{"compound": "GaInLi2Se4", "space_group": "No. 82", "system": "under 1.5 GPa", "method": "SCAN+rVV10", "mean atomic volume [Å^3/atom]": 23.5}
{"compound": "Nb2PtAl3", "space_group": "Cmmm", "system": "+2% biaxial strain in the (001) plane, other dimensions held", "method": "r²SCAN", "average nearest-neighbor distance ⟨dNN⟩ [Å]": 2.758, "shortest Pt–X distance (X in the first shell) [Å]": 2.732, "distance from platinum to the furthest atom in its first coordination sphere [Å]": 2.994}
{"compound": "CaO6PdSb2", "space_group": "No. 146", "method": "GGA-PBEsol", "lowest Γ-point phonon frequency excluding acoustic modes (imaginary reported as negative) [cm-1]": 81.88}
{"compound": "O6P2Sr", "space_group": "No. 12", "method": "r²SCAN", "computed lowest direct band-gap energy E_dir [eV]": 5.665}
{"compound": "Al4CuIr", "space_group": "I422", "method": "PET-OMAD-S (machine-learned potential)", "bulk elastic modulus [GPa]": 125}
{"compound": "O2S", "space_group": "No. 19", "system": "[001]–[010] shear strain: +1.5%", "method": "r2SCAN+D4", "elastic strain energy [meV per atom]": 0.106, "tangential stress [GPa]": 0.132}
{"compound": "PbS3Sn", "space_group": "No. 12", "method": "HSE", "formation energy per atom [eV/atom]": -0.37}
{"compound": "In3GaAlAs5", "space_group": "Cm", "method": "GGA-PBEsol", "avg. distance from In to its 4 NNs [Å]": 2.624}
{"compound": "SSeSi2Te2", "space_group": "No. 8", "method": "r2SCAN+D3(BJ)", "avg. distance from Se to its 2 NNs [Å]": 2.295, "avg. distance from Te to its 2 NNs [Å]": 2.502}
{"compound": "CuRhPt2Al4", "space_group": "P4mm", "method": "SOGGA11", "near-Fermi-level density of states (DOS, window half-width ≈ 0.2 eV) [states/eV per atom]": 0.346}
{"compound": "K2CaI4", "space_group": "C2/m", "method": "SevenNet-l3i5+D3(BJ) (machine-learned potential)", "remark": "doubtful: it relaxed to a cell whose proportions differ from the given one's by over 8%", "mean atomic volume [Å^3/atom]": 40.1}
{"compound": "AlCoMn2", "space_group": "No. 216", "system": "ε_biax = +1.5% in the (110) plane", "method": "HSE", "computed electronic band gap [eV]": 0.00}